First-principles data

r²SCAN+rVV10 run on fluorinated wurtzite ZnO(10-10), with 11.9 F per nm², F atom (bonded to Zn of the surface) of reacted ClF3 (split into ClF2 (on O and Zn) and F (on Zn)), coverage 0.75 per nm² (remark: the surface is metastable, as it has a lower form; other products may be lower) finished: interatomic distance of the F-Zn bond (adsorbate to substrate) = 1.84 Å, Δz above the uppermost heavy atom of the adsorbate-free surface = 0.9 Å